DFT results

| crystal | case | theory | remark | result |
|---|---|---|---|---|
| α-cristobalite SiO2(101) with 4.9 single silanols per nm² | band of the O-H stretch of OH bonded to Hf and Si (one mode per cell) at the reacting site after the step Hf-O-H* + SiH(NMe2)3 → Hf-O-SiH(NMe2)2* + HNMe2 (earlier: HfCl4 binds at O-H and loses Cl as HCl, then H2O replaces the grafted group's Cl with OH, releasing HCl (three times)), 1.6 nm² cell | rev-vdW-DF2 | not checked against measurements; the product may have lower forms | absolute IR intensity A per cell (E-field perpendicular to the surface) 6.3 km/mol |
| hydroxylated (-111)-oriented monoclinic HfO2 surface with 2.3 × 10¹⁴ terminal and 2.3 × 10¹⁴ bridging OH per cm² | band of the wag of CH2 bonded to Al and C (mixed with the rock of CH3 bonded to C; 2 modes per cell) at the reacting site after the step O-H* + AlEt3 → O-AlEt2* + C2H6, 1.3 nm² surface cell | r2SCAN+rVV10 | not checked against measurements; the product may have lower forms | absolute IR intensity A per cell (E-field perpendicular to the surface) 3.8 km/mol |
| β-Si3N4(0001) surface terminated with 6.0 NH2 and 6.0 NH per nm² | band of the N-H stretch of hydrogen-bonded NH2 bonded to Si (the higher in wavenumber of 2 such; one mode per cell) at the reacting site before the step N-H* + N-Hf(NH2)3* → (N)2Hf(NH2)2* + NH3 (earlier: HfCl4 binds at N-H and loses Cl as HCl, then NH3 replaces the grafted group's Cl with NH2, releasing HCl (three times)), 1.5 nm² surface cell | PBEsol | not checked against measurements; rough, from few k-points | per-cell infrared absorption intensity summed over x and y in the surface plane 1100 km/mol |
| a-InGaZnO4 surface at a coverage of 6.9 OH/nm² | band of the In-O stretch of OH bonded to Al and In (mixed with the skeletal bend at Al bonded to two C and two O; one mode per cell) at the reacting site after the step O-H* + AlMe3 → O-AlMe2* + CH4, 1.2 nm² surface cell | rev-vdW-DF2 | not checked against measurements; one small patch, and a learned potential made the glass; the product may have lower forms | absolute IR intensity A per cell (E-field perpendicular to the surface) 1.5 km/mol |
| otherwise hydrogen-terminated Si(110) surface | band of the Si-H stretch of SiH bonded to three Si (2 modes per cell) beside the reacting site before the step Ge2H6(g) → GeH3* + GeH3* (at two bonded surface atoms (bare Ge and bare Ge)), 1.3 nm² surface cell | r2SCAN+rVV10 | not checked against measurements | absolute IR intensity A per cell (E-field perpendicular to the surface) 21 km/mol |
| Ru(0001)-(2×2)-O (hcp hollow, 1/4 ML) | band of the rock of CH3 bonded to N (the highest in wavenumber of 3 such; one mode per cell) at the reacting site after the step SiMe3(NMe2) → SiMe3* + NMe2*, 1.0 nm² surface cell | r2SCAN+rVV10 | not checked against measurements; the product may have lower forms | absolute IR intensity A per cell (E-field perpendicular to the surface) 1.1 km/mol |
| adsorbate-free Ir(111) | band of the antisymmetric Si-C stretch of CH3 bonded to Si (mixed with the rock of CH3 bonded to Si; 2 modes per cell) at the reacting site before the step Cl* + SiMe3* → SiMe3Cl (earlier: SiMe3Cl dissociates at its bond to Cl), 1.0 nm² surface cell | r2SCAN+rVV10 | not checked against measurements | absolute IR intensity A per cell (E-field perpendicular to the surface) 0.0 km/mol |
| Mo(110) with 0.5 ML O in threefold hollows, (2×1) | band of the symmetric Si-C stretch of CH3 bonded to Si (one mode per cell) at the reacting site after the step SiMe3(NMe2) → SiMe3* + NMe2*, 1.1 nm² surface cell | PBEsol | not checked against measurements; the product may have lower forms | absolute IR intensity A per cell (E-field perpendicular to the surface) 0.5 km/mol |
| adsorbate-free Rh(111) | band of the antisymmetric Rh-N stretch of NH2 bonded to two Rh (2 modes per cell) at the reacting site after the step N2H4 → NH2* + NH2* (N2H4 dissociates at its N-N bond), 1.0 nm² surface cell | rev-vdW-DF2 | not checked against measurements; the product may have lower forms | absolute IR intensity A per cell (E-field perpendicular to the surface) 0.0 km/mol |